PBEsol predicts that orthorhombic K4Ag2AsBi (Amm2) (+3% (001) biaxial strain) (remark: doubtful) has a low-frequency dielectric constant of 13.4.